Compound, Symmetry, Theory, Net magnetic moment [μB/atom]
BaIr, R-3m, DFT-r2SCAN, 0.08